Calculated properties

Crystal	Symmetry	Case	lab value	Method	Remark	Result
Cu2O	Pn-3m, #224	Rh_Cu center, 1/16 substitution	undoped Cu2O (cubic, Pn-3m): band gap 2.17 eV (298 K)	r²SCAN+SOC	-	computed largest gap near EF 0.260 eV; computed E_gap (HOMO-LUMO) 0.260 eV
BaCoF6	R-3m	-	-	HSE06 hybrid DFT	-	average volume per atom 14.3 Å³/atom
MgCdTe2(11-20) surface	R3m, #160	11.4 Å thick film	-	mBEEF	-	conduction band minimum below the vacuum level 3.65 eV
RuCu4Al5	Cm, #8	V_Cu (q = 0) center (next to 6 Al, 3 Cu and 1 Ru), 30-site supercell, all Δμ = 0 relative to the elemental phases	-	optB88-vdW	doubtful: it includes the strain energy of another functional's geometry	formation energy E_f 1.06 eV
PdNb2TeSe5	Cm, #8	-	-	r2SCAN meta-GGA	doubtful: it includes the strain energy of another functional's geometry	heat of formation -0.76 eV atom⁻¹
Rh3Pt	Pm-3m, #221	V_Rh (q = 0) center, 32-atom supercell, Pt-rich conditions	-	HSE06 hybrid DFT	doubtful: it includes the strain energy of another functional's geometry	formation energy E_f 1.44 eV
CoAgAl2(1 1 0) surface	Fm-3m, #225	8.5 Å thick film	-	r2SCAN meta-GGA	-	mean nearest-neighbour (NN) spacing 2.513 Å; film thickness measured between the outermost atomic centers 6.990 Å; minimum atomic pair distance r_min 2.387 Å
CsO(1 1 0) surface	Cmce, #64	13.3 Å thick film	-	PET-OMAD-S (machine-learned potential)	-	E_surf 0.22 J/m²
KO2Cl	Cmcm, #63	Te_Cl center, 1/8 substitution	-	r2SCAN meta-GGA	doubtful: the result may have an error that comes from the set-up or the analysis	maximum local spin moment 0.161 μB
Zr10Mo10B2C13	P-1, #2	small pair separation	-	vdW-DF2	doubtful: it includes the strain energy of another functional's geometry	defect pairing energy (negative when pairing is favourable) 0.018 eV
B2 TiCo	-	-	a = 2.995 Å (CsCl type)	r2SCAN meta-GGA	-	cell length a 2.989 Å
MgB4	Pnma, #62	Cr_Mg center, 1/8 substitution	-	B3LYP	doubtful: a hybrid seldom loses a moment, so this one has probably kept a false state from its start	computed E_gap (HOMO-LUMO) 0.000 eV; M_tot per cell 0.000 μB; maximum local spin moment 0.049 μB
Be6NiO8	Fm-3m, #225	-	-	PBEsol+U	-	average volume per atom 6.6 Å³/atom
Ba2SnTiO6	Fm-3m	neutral O vacancy, 40-atom cell, from the pure elements	-	MACE-MPA-0+D3(BJ) (machine-learned potential)	-	formation energy E_f 4.33 eV
UBiTe(1 0 0) surface	P4/nmm, #129	8.7 Å thick film	-	DFT (PBEsol)	-	E_surf 0.82 J/m²
SnGe5SSe5	Pm, #6	S_Ge (q = 0) center (site 3 of 5), 24-site supercell, all Δμ = 0 relative to the elemental phases	-	DFT-LDA	doubtful: it includes the strain energy of another functional's geometry	formation energy E_f 1.33 eV